Simulation summary

Within r²SCAN, Ga3Al2P3Sb2 (Imm2) (-1% biaxial strain in the (001) plane) is found to have a strain energy of 1.798 meV/atom and an average of the two in-plane principal stresses (tension taken as positive) of -1.243 GPa.

Within r2SCAN+rVV10, monoclinic AlSiTe₃ (C2/m, monoclinic) (+1.5% biaxial strain in the (001) plane) is found to have a strain energy of 5.079 meV/atom and an average of the two in-plane principal stresses (tension taken as positive) of 1.796 GPa.

Pb6S5 (C2/m) (+2% biaxial strain in the (001) plane) was studied in HISS, where its strain energy equals 3.571 meV/atom and its average of the two in-plane principal stresses (tension taken as positive) equals 1.041 GPa.

Within AM05, c-Zr₃N₄ (+1% biaxial strain in the (110) plane) is found to have a strain energy of 2.960 meV/atom and an average of the two in-plane principal stresses (tension taken as positive) of 4.496 GPa.

Within r²SCAN, wurtzite BeO (P63mc) (+2% biaxial strain in the (10-10) plane) is found to have a strain energy of 7.965 meV/atom and an average of the two in-plane principal stresses (tension taken as positive) of 9.535 GPa.

Within r²SCAN, γ-TaNO (-1.2% biaxial strain in the (100) plane) is found to have a strain energy of 4.474 meV/atom and an average of the two in-plane principal stresses (tension taken as positive) of -4.432 GPa.

MgHgSn2As3P (P1) (+2.25% biaxial strain in the (001) plane) was studied in r²SCAN, where its strain energy equals 5.871 meV/atom and its average of the two in-plane principal stresses (tension taken as positive) equals 1.495 GPa.

monoclinic HfS₃ (P2₁/m, monoclinic) (+3.6% shear strain between [100] and [010]) was studied in r2SCAN+rVV10, where its strain energy equals 3.135 meV/atom and its shear stress equals 1.370 GPa.

Within PBEsol, monoclinic CaBiS₂Br (C2/m, monoclinic) (+1% biaxial strain in the (010) plane) is found to have a strain energy of 1.023 meV/atom and an average of the two in-plane principal stresses (tension taken as positive) of 0.606 GPa.

tetragonal AgAlSiSe₄ (I-4, tetragonal) (+1% uniaxial strain along [001]) was studied in MS-B86bl, where its strain energy equals 0.205 meV/atom and its tension-positive uniaxial stress equals 0.281 GPa.

tetragonal SiS2 (I-42d) (+1.6% biaxial strain in the (110) plane, other dimensions held) was studied in LDA, where its strain energy equals 2.968 meV/atom and its average of the two in-plane principal stresses (tension taken as positive) equals 1.389 GPa.

Within r2SCAN-L, tetragonal B₂NP (I-42d, tetragonal) (+2% uniaxial strain along [100], other dimensions held) is found to have a strain energy of 4.955 meV/atom and a tension-positive uniaxial stress of 9.592 GPa.

orthorhombic Ba₄SeTe₃ (Cmmm, orthorhombic) (+1.6% biaxial strain in the (001) plane, other dimensions held) was studied in SevenNet-0 (machine-learned potential), where its strain energy equals 2.869 meV/atom and its average of the two in-plane principal stresses (tension taken as positive) equals 0.540 GPa.

monoclinic Cs₄AuCuAs₂ (C2/m, monoclinic) (-0.75% uniaxial strain along [100]) was studied in r2SCAN+rVV10, where its strain energy equals 0.122 meV/atom and its tension-positive uniaxial stress equals -0.154 GPa.

tetragonal NiCu₂ (I4/mmm, tetragonal) (-0.8% uniaxial strain along [110]) was studied in PET-OMAD-S (machine-learned potential), where its strain energy equals 0.185 meV/atom and its tension-positive uniaxial stress equals -0.669 GPa.

Within Tersoff (force field), rhombohedral GaN (R3m, rhombohedral) (-0.8% biaxial strain in the (0001) plane) is found to have a strain energy of 1.944 meV/atom and an average of the two in-plane principal stresses (tension taken as positive) of -3.453 GPa.